atomic Cl coadsorbed with a pre-existing F adlayer (14.8 atoms nm⁻²) on Si-terminated Mo3Si(110) (1.35 nm² surface supercell) was studied in rev-vdW-DF2 (remark: this method missed its lab check on clean surfaces; the surface itself rearranges; the layer has a lower arrangement that the search missed; may include a further rebuilding of the surface), where its adsorption energy (negative if bound) equals -3.23 eV.
Within RPBE-D3//r²SCAN+rVV10, dicobalt hexacarbonyl tert-butylacetylene adsorbed on bare rutile TiO2(110) (molecular adsorption, coverage 0.65 nm⁻²) (remark: not checked against measurements; depends on the slab's thickness) is found to have an adsorption energy (negative if bound) of -0.87 eV.